Q: What does LDA give for C3Si7 (space group R3m) (remark: doubtful: it includes the strain energy of another functional's geometry)?
A: The formation energy is 0.2 eV/atom.